PBEsol run on Ti-Cu-Al compound Ti3Cu2Al3 [P3m1] finished: bulk modulus B0 = 110 GPa
SevenNet-l3i5 (machine-learned potential) run on Ba-Co-Ir-Cu compound BaCoIrCu [Cm] finished: atomic volume = 21.0 Å³ per atom
HSE06 run on Pd-Au-Sn compound PdAuSn [F-43m] finished: atomic volume = 20.9 Å³ per atom
PBEsol run on MnPbO3 (manganese lead oxide) [R-3] finished: lowest zone-center optical phonon frequency (negative if imaginary) = 84.03 1/cm
AFQMC run on LiBiO2 (lithium bismuth oxide) [C2/c] finished: energy of cohesion = 3.975 eV per atom
LDA run on BaMg2SeS2 [Immm] finished: hole effective mass mh* harmonically averaged over directions = 0.416 mₑ
r²SCAN+rVV10 run on Sn2PtSe5S [Cm] finished: ΔHf = -0.49 eV per atom
HISS run on Mg2Hg4Se5Te [P3m1] finished: conduction-band effective mass = 0.08 mₑ